Simulation summary

PET-OMat-S (machine-learned potential) predicts that ilmenite-type LiNbO$_{3}$ has a polycrystalline shear modulus in the Voigt-Reuss-Hill approximation of 31.26 GPa, a Young's modulus (Voigt–Reuss–Hill average) of 82.90 GPa, a single-crystal elastic constant C11 of 194.0 GPa, a single-crystal elastic constant C12 of 92.92 GPa, a single-crystal elastic constant C13 of 22.38 GPa and a single-crystal elastic constant C33 of 109.5 GPa. As measured, LiNbO3 (R3c) has a shear modulus of 68 GPa and a Young's modulus of 170 GPa.
MACE-MPA-0 (machine-learned potential) predicts that RbK2AuO (P4/mmm) has an average volume per atom of 30.9 A^3/atom.
PBE0@PBE predicts that a 2D slab of SbBr$_{3}$ (R$\bar{3}$) (3 layers) has an electron affinity of 3.36 eV.
PBEsol predicts that HfTiGe$_{2}$ (Amm2) has an average volume per atom of 17.0 A^3/atom.